First-principles data

HfO2/GaN(0001), Hf atom (bonded to 4 O at 2.07 to 2.12 Å and 3 N at 2.42 to 2.61 Å; 2.6 Å from the defect's centre; 0.8 Å into the amorphous HfO2 from the interface at the N face (000-1) of GaN) at an N dangling bond (backed by three Ga) (charge -1; 0.9 Å into the GaN from the interface at the N face (000-1) of GaN) in a stack by HSE (remark: one small model of the interface) -> net charge on Hf from ground-state IAO population analysis 1.59 e
all-amorphous HfO2-on-SiO2 stack, Hf atom (bonded to 6 O at 1.95 to 2.42 Å; bonded to the added O; 1.0 Å into the amorphous HfO2 from the interface) at interstitial O (charge +1; spin moment 1 μB; 0.6 Å into the amorphous HfO2 from the interface) in a stack by HSE (remark: one small model of the interface; a lower structure may be missing) -> net charge on Hf from ground-state IAO population analysis 1.58 e
all-amorphous HfO2-on-Al2O3 stack, Hf atom (bonded to 6 O at 1.99 to 2.23 Å; 4.7 Å from the defect's centre; 1.6 Å into the amorphous HfO2 from the interface) at an O vacancy with added H (charge +3; 1.2 Å into the amorphous HfO2 from the interface) in a stack by HSE (remark: one small model of the interface; includes a wider rearrangement of the stack; atoms move off their sites; the passivant doesn't stay bonded at the defect) -> net charge on Hf from ground-state IAO population analysis 1.56 e
HfO2/SiO2 gate stack on Si(110), Hf atom (bonded to 5 O at 1.98 to 2.43 Å; 2.0 Å from the defect's centre; 5.2 Å into the amorphous HfO2 from the SiO2/HfO2 interface nearest the channel's upper face) at an O vacancy (charge +1; spin moment 1 μB; 4.8 Å into the amorphous HfO2 from the SiO2/HfO2 interface nearest the channel's upper face) in a stack by HSE (remark: one small model of the interface) -> net charge on Hf from ground-state IAO population analysis 1.26 e